Calculated properties

[r2SCAN] Sc₂Os₃Ga (P6₃/mmc) (remark: the magnetic order is undecided): maximum local magnetic moment = 0.27 μB, magnetization = 0.09 T, absolute spin polarisation at the Fermi level = 40 %, energy by which FM order is favored over the best competing order = 0.0 meV per magnetic atom